Simulation summary

Formula  Symmetry  System  Theory  Remark  Result  lab value
Y8Ge3SbTe4  R-3m  neutral Te-on-Ge antisite, 32-atom cell, from the pure elements  HSE06 hybrid DFT  doubtful: it includes the strain energy of another functional's geometry  defect formation enthalpy ΔHf -0.93 eV  -
scandium monosilicide(001) slab  Pnma, orthorhombic  7.9 Å film  TASK  -  E_vac − EF 3.58 eV  -
HfPtNiZn  I-4m2  -  r2SCAN meta-GGA  -  cell volume per atom 14.8 Å^3/atom  -
CsCuZrSe3  Cmcm  neutral Cu-on-Se antisite (4-fold site), 36-atom cell  vdW-DF-cx  -  calculated widest gap in the density of states around EF 0.899 eV; calculated E_gap (HOMO-LUMO) 0.000 eV  -
Al8Nb  C2/m, monoclinic  close pair  r2SCAN meta-GGA  doubtful: the cell, or its vacuum, may be too small for this result  pair interaction energy E_int (negative values indicate attraction) 0.342 eV  -
D022 VPt3  I4/mmm  -  BEEF-vdW  -  density of states within about 0.4 eV of the Fermi energy 0.953 states/eV per atom; spin polarization ratio near the Fermi energy 24.03 %; largest atomic spin magnetic moment 0.669 μ_B  VPt3 (phase not stated): ordered moment = 1 μB (for V, 1.7 K, atomically ordered)
MgBa5  C2/m, monoclinic  -  r2SCAN meta-GGA  -  calculated energy gap 0.00 eV  -
ordered Cd0.8Zn0.2S(11-20) slab  R3m, rhombohedral  6.1 Å film  HSE06 hybrid DFT  -  ionization potential (IP) 6.50 eV  -
ZrSn2PtSe8  C2  sheet, 1 layer  BEEF-vdW  -  CBM effective mass 0.53 m_0  -
Zr3Fe2Si4  C2/m, monoclinic  -  OFR2  -  density of states within about 0.2 eV of the Fermi energy 0.504 states/eV per atom  -
Sc2AsSe(11-20) slab  R-3m, rhombohedral  3.8 Å film  HISS  doubtful: it includes the strain energy of another functional's geometry  surface formation energy 1.09 J m-2  -
titanium monotelluride  P4/nmm, tetragonal  neutral interstitial N atom, 32-atom cell  r2SCAN+D3(BJ)  -  maximum change in position of a host atom 0.212 angstrom  -
La2MgGe2  P4/mbm, tetragonal  neutral La interstitial, 30-atom cell, from the pure elements  HSE06 hybrid DFT  doubtful: it includes the strain energy of another functional's geometry  defect formation enthalpy ΔHf 2.83 eV  -
TaMo4Se10  P1  Sb substituting for Mo (site 3 of 4), 1 in 8  DFT (PBEsol)  doubtful: it includes the strain energy of another functional's geometry  ΔE_sub 3.48 eV  -
ScYN2  C2, monoclinic  C-on-N substitution (site 1 of 3), 1 in 24  r2SCAN meta-GGA  -  ΔE_sub 4.18 eV  -
Y2MnSnO6  R3  neutral H interstitial, 40-atom cell, from the pure elements  optB88-vdW  doubtful: it includes the strain energy of another functional's geometry  defect formation enthalpy ΔHf 1.35 eV  -
Co6VGe6(10-11) slab  P6/mmm, hexagonal  3.7 Å film  DFT (PBEsol)  -  net magnetic moment μ 0.38 μB/atom  -
cesium manganese bromide  P6_3/mmc, hexagonal  -  MS1  not the ground state; doubtful: it includes the strain energy of another functional's geometry  ΔHf -1.48 eV/atom  -
ordered CaIrGe0.5Si0.5  P4mm, tetragonal  neutral Ir antisite on the Ge site, 24-atom cell  r2SCAN meta-GGA  -  density of states within about 0.4 eV of the Fermi energy 0.427 states/eV per atom  -
WCo2Ni  I4/mmm  (100) surface, 3.6 Å film  r2SCAN+rVV10  -  density of states within about 0.2 eV of the Fermi energy 1.614 states/eV per atom  -
Mn2CoGa  F-43m  Pt substituting for Co, 1 in 8  r2SCAN meta-GGA  -  ΔE_sub -1.40 eV  -
Nb2TiMgO8  C2, monoclinic  neutral vacancy on the Nb sublattice (4-fold site), 24-atom cell, from the pure elements  DFT (PBEsol)  -  defect formation enthalpy ΔHf 15.70 eV  -
Ag3Au7  P-1, triclinic  -  r2SCAN+D4  -  density of states within about 0.4 eV of the Fermi energy 0.247 states/eV per atom  -
ordered PtS0.5SeTe0.5  P2_1, monoclinic  P-on-Se substitution (next to 2 Pt and 1 Te), 25% P  HSE06 hybrid DFT  -  calculated E_gap (HOMO-LUMO) 0.000 eV  -